{"formula": "AgLiCdSiSe4", "sg": "I-4", "xc": "PET-OMAD-S+D3(BJ) (machine-learned potential)", "bulk modulus [GPa]": 50}